non-crystalline In-Zn oxide of metal composition In:Zn = 1:1, hydroxyl's H at an O vacancy holding two H (charge +2) by HSE06 on r²SCAN geometries (remark: such values missed their lab check, which had only other elements; a learned potential made the glass; some sites aren't minima in HSE06; some sites include a lasting rearrangement of the glass) → magnitude of the ²H NQCC C_Q, 7-site average 0.206 MHz, smallest ²H NMR quadrupolar coupling magnitude C_Q in a set of 7 sites 0.166 MHz, max. absolute ²H QCC (C_Q, 7 sites) 0.265 MHz, spread (1 s.d.) in the absolute value of the nuclear quadrupole coupling constant C_Q of ²H among 7 sites 0.040 MHz
amorphous mixed oxide of indium, gallium and zinc in the atomic proportions 2:1:1, H on metal at an O vacancy holding one H (charge -1; with two electrons trapped on metals) by r²SCAN (remark: such values missed their lab check, which had only other elements; a learned potential made the glass; most sites may ionize in a larger cell; some sites aren't minima in HSE06; some sites include a lasting rearrangement of the glass; most sites are probably less stable than at charge +1) → average of abs(C_Q) for hydrogen-2 over the 5 sites where it is bound to 1 In and 1 Ga 0.067 MHz, average of abs(C_Q) for hydrogen-2 over the 7 sites where it is bound to 1 In and 1 Zn 0.059 MHz, average of abs(C_Q) for hydrogen-2 over the 3 sites where it is bound to 1 In and 2 Zn 0.041 MHz